Calculations on the reaction SiMe2Cl2 → SiC2H6* + Cl* + Cl* (SiMe2Cl2 = dichlorodimethylsilane) on bare Ru(0001) surface (cell footprint 1.01 nm²) with r2SCAN+rVV10 (remark: not checked against measurements) yield a ΔE, separated reactants → adsorbed products, annealed surface of -3.36 eV. With rev-vdW-DF2, we obtain for the surface reaction CH(ads) + O(ads) → OH(ads) + C(ads) on Mo(110) (remark: not checked against measurements) a surface reaction energy ΔE, each adsorbate in its own cell of 1.11 eV.